Calculated properties

Calculations on the Y–C complex (Y_Al–C_Al) in α-aluminum(III) oxide with r2SCAN (remark: C_Al–Y_Al(-3) can rearrange into a lower defect; C_Al–Y_Al(-3) is lower with its parts further apart; C_Al–Y_Al(-3) has rearranged away from the named sites; C_Al–Y_Al(-4) has rearranged away from the named sites; the host may rearrange around C_Al–Y_Al(-4)) yield a (-3/-4) CTL above the VBM of 5.26 eV.